Computed values

compound, space group, theory, ε_misfit on AlN(0001) (best match with symmetry retained) [%], MCIA on AlN(0001) (mismatch ≤ 2%) [Å²], misfit strain for the best simple symmetry-preserving match to AlN(0001) [%], ε_misfit on AlN(0001) (best simple lattice match) [%]
Hf2Ta2C3, R-3m, DFT (r2SCAN), 3.1, 109, 3.1, 3.1
Ta6C5, P3112, DFT (r2SCAN), 1.3, 25, 1.3, 1.3